Calculated properties

formula	symmetry	case	functional	result
triclinic C4H12I4N2	P-1	-	HSE06+D3	computed lowest direct bandgap 2.912 eV; harmonic average of the effective mass of holes over crystal directions 1.353 m0
Ba4Cu2Au	P1	P1 order	PBEsol	atomic volume 36.5 Å^3/atom